## a Σ13(134) grain boundary in Rh with F in hole 2
DFT (r2SCAN) results
segregation energy per defect: -2.46 eV
boundary energy: 0.54 J/m²
excess volume: 0.555 Å
specific resistance: 0.437 fΩ m²

## a (11-23) grain boundary in Ru with C in hole 2 and its roomy atom taken out and O for its tight atom
DFT (r2SCAN) results
segregation energy per defect: -1.48 eV
boundary energy: 0.92 J/m²
excess volume: 1.09 Å
specific resistance: 0.988 fΩ m²

## Ru grain boundary on (10-15) with its loosely packed Ru atom replaced by S
r²SCAN (VASP, on a learned potential's structure, cutoff ev: 450, mesh ang: 32, semicore: True) results
segregation energy per defect: -1.31 eV
boundary energy: 1.28 J/m²

## S-doped Cu Σ17(530) grain boundary (tight substitutional site)
r²SCAN (VASP, on a learned potential's structure, cutoff ev: 450, mesh ang: 45) results
segregation energy per defect: -1.14 eV
boundary energy: 0.45 J/m²

## (21-30) grain boundary in ruthenium with oxygen occupying interstitial position 1
r²SCAN (our DFT code, on a learned potential's structure, mesh ang: 32) results
segregation energy per defect: -2.18 eV
boundary energy: 0.81 J/m²

## N-doped W Σ3(112) grain boundary (interstitial site 1)
r²SCAN (our DFT code, on a learned potential's structure, mesh ang: 24) results
segregation energy per defect: -1.81 eV
boundary energy: -1.50 J/m²

## S-doped Mo Σ13(510) boundary (dopant on the loose substitutional site)
r²SCAN (VASP, on a learned potential's structure, cutoff ev: 450, mesh ang: 32, semicore: True) results
segregation energy per defect: -0.92 eV

## a Σ27(115) grain boundary in Rh with B in hole 1
r²SCAN (our DFT code, on a learned potential's structure, mesh ang: 32) results
segregation energy per defect: -1.12 eV
boundary energy: 0.48 J/m²

## Σ17(530) grain boundary in molybdenum containing an interstitial carbon impurity at site 2
r²SCAN (VASP, on a learned potential's structure, cutoff ev: 450, mesh ang: 32, semicore: True) results
segregation energy per defect: -2.21 eV

## (10-11) grain boundary in Ru with C at interstitial site 3, in a 2-fold supercell
r²SCAN (VASP, on a learned potential's structure, grain ang: 14, mesh ang: 32, relaxed ang: 10) results
segregation energy per defect: -0.29 eV
boundary energy: 0.44 J/m²

## Mo Σ5(310) GB + O_i (site 1) + C_i (site 3) + C_Mo (tight site)
DFT (r2SCAN) results
segregation energy per defect: -1.78 eV
excess volume: 1.31 Å
specific resistance: 2.623 fΩ m²

## Σ3(112) grain boundary in Cu with S at interstitial site 1 and substitutional O at the tight site
PET-MAD (a learned potential, grain ang: 14, relaxed ang: 9) results
segregation energy per defect: -0.48 eV
excess volume: 1.54 Å

## Ir Σ5(310) GB with Cl substituting for Ir at the expanded site
r²SCAN (our DFT code, on a learned potential's structure, mesh ang: 24) results
segregation energy per defect: -2.61 eV

## a Σ19(331) grain boundary in Rh, second form, with H in hole 2 and O for its tight atom, in a 3-fold cell
r²SCAN (our DFT code, on a learned potential's structure, coarse mesh) results
segregation energy per defect: -0.21 eV
boundary energy: 1.28 J/m²

## a Σ13(134) grain boundary in Mo with its tight atom taken out, in a 2-fold cell
DFT (r2SCAN) results
segregation energy per defect: -0.208 eV
boundary energy: 2.845 J/m²
excess volume: 0.458 Å

## a Σ5(310) grain boundary in Cu with C in hole 1
r²SCAN (our DFT code, on a learned potential's structure, mesh ang: 32) results
segregation energy per defect: -0.61 eV

## Σ27(115) CSL boundary in copper with an interstitial O atom in void 1
r²SCAN (our DFT code, on a learned potential's structure, coarse mesh) results
segregation energy per defect: -0.87 eV

## a Σ5 twist (100) grain boundary in Cu with its roomy atom taken out
r²SCAN (our DFT code, on a learned potential's structure, mesh ang: 32) results
segregation energy per defect: -0.746 eV
boundary energy: 1.075 J/m²

## O-doped Mo Σ3(112) grain boundary (interstitial site 1)
DFT (r2SCAN) results
segregation energy per defect: -1.82 eV
boundary energy: -1.72 J/m²
excess volume: 0.594 Å

## Σ3(111) grain boundary in W (structure 2) with a vacancy at the compressed site
PET-MAD (a learned potential, grain ang: 24, relaxed ang: 18) results
segregation energy per defect: -3.70 eV
excess volume: 0.325 Å

## Σ19 grain boundary on the (331) plane of rhodium with oxygen in interstitial hole 1
HSE06 (VASP, on a learned potential's structure, mesh ang: 20) results
segregation energy per defect: -1.17 eV

## (11-24) grain boundary in ruthenium with nitrogen occupying interstitial position 2
PET-MAD (a learned potential) results
segregation energy per defect: -0.84 eV
excess volume: 0.493 Å

## Σ5(210) boundary in Rh with co-segregated B (interstitial position 1) and P (open substitutional position)
DFT (r2SCAN) results
segregation energy per defect: -1.27 eV
excess volume: 1.41 Å
specific resistance: 0.745 fΩ m²

## a (10-13) grain boundary in Ru with its roomy atom taken out
r²SCAN (our DFT code, on a learned potential's structure, mesh ang: 32) results
segregation energy per defect: -0.235 eV
boundary energy: 2.721 J/m²

## second form of the Σ11(332) GB in rhodium with an interstitial sulfur impurity in cavity 1 (2-fold simulation cell)
PET-MAD (a learned potential) results
segregation energy per defect: -2.52 eV
excess volume: 0.355 Å

## Σ13(510) Cu grain boundary with a vacant tight Cu site, co-doped with C in interstitial position 1 and O on the open Cu site
r²SCAN (VASP, on a learned potential's structure, cutoff ev: 450, mesh ang: 32) results
segregation energy per defect: -0.81 eV

## Σ = 3 (111) boundary in iridium with one P_Ir per 3× cell at the site of large free volume
LDA (Quantum ESPRESSO, on a learned potential's structure, mesh ang: 32) results
segregation energy per defect: -0.2 eV

## Σ5(310) grain boundary in cobalt with carbon segregated to interstitial site 1
PET-OMATPES (a learned potential) results
segregation energy per defect: -0.79 eV
boundary energy: 0.8 J/m²
excess volume: 0.276 Å

## Σ5(310) grain boundary in iridium with silicon segregated to interstitial site 1
r²SCAN (our DFT code, on a learned potential's structure, mesh ang: 32, spin orbit: True) results
segregation energy per defect: -1.08 eV

## O-doped W Σ3(112) grain boundary (interstitial site 1)
r²SCAN (our DFT code, on a learned potential's structure, grain ang: 18, mesh ang: 48, relaxed ang: 10) results
segregation energy per defect: -1.50 eV

## Σ3 (112) twin boundary in tungsten with phosphorus replacing the host atom at the spacious site
r²SCAN (VASP, on a learned potential's structure, cutoff ev: 450, mesh ang: 32, semicore: True) results
segregation energy per defect: -0.9 eV

## Σ19 grain boundary on the (331) plane of cobalt with nitrogen in interstitial hole 1
DFT (r2SCAN) results
segregation energy per defect: -0.81 eV
boundary energy: 0.38 J/m²
excess volume: 0.395 Å
specific resistance: 0.972 fΩ m²